rev-vdW-DF2 run on adsorbed SiI2N(C(CH3)(NCH(CH3)2))(CH(CH3)2) on NiSi(111) (Ni/Si termination) finished: maximum Si-I bond length within the adsorbate = 2.71 Å